Calculated properties

- Ag3Al (P63/mmc): DFT-LDA (remark: doubtful: it includes the strain energy of another functional's geometry) E_f -0.1 eV per atom
- Cu2TlAlSe4 (I-4, no. 82): rev-vdW-DF2 (remark: doubtful: it includes the strain energy of another functional's geometry) E_f -0.4 eV per atom
- ZnTlAlSe3Te (P1): SCAN (remark: doubtful: it includes the strain energy of another functional's geometry) E_f -0.6 eV per atom
- In3PAsSb (Cm, no. 8): optPBE-vdW E_f -0.2 eV per atom
- Sc2MgSe4 spinel: DFT-LDA E_f -1.6 eV per atom
- InGa2P3 (Pmm2, no. 25): WC (remark: doubtful: it includes the strain energy of another functional's geometry) E_f -0.3 eV per atom
- HfRuIrAl (F-43m, no. 216): HSE06 hybrid DFT E_f -1.2 eV per atom
- HfTiNb2Se8 (C2/m, no. 12): optB88-vdW E_f -1.1 eV per atom
- Mg2NbN3 (C2/c, no. 15): LDA+SOC (remark: doubtful: it includes the strain energy of another functional's geometry) E_f -1.3 eV per atom
- WNi2 (P6/mmm, no. 191): DFT-LDA E_f -0.1 eV per atom
- Na2ScBiS4 (P2/m, no. 10): DFT (PBEsol) E_f -1.3 eV per atom
- CaCu2Ga3 (P6/mmm, no. 191): DFT (PBEsol) E_f -0.3 eV per atom
- HfSTe (R-3m, no. 166): vdW-DF-cx (remark: doubtful: it includes the strain energy of another functional's geometry) E_f -1.3 eV per atom
- Mo4MgGeC2 (P-6m2, no. 187): HSE06 hybrid DFT (remark: doubtful: it includes the strain energy of another functional's geometry) E_f 0.0 eV per atom
- InGa2NSb2 (Cm, no. 8): DFT (PBEsol) E_f 0.0 eV per atom
- Hf2TiSeS5 (Cm): rev-vdW-DF2 (remark: doubtful: it includes the strain energy of another functional's geometry) E_f -1.6 eV per atom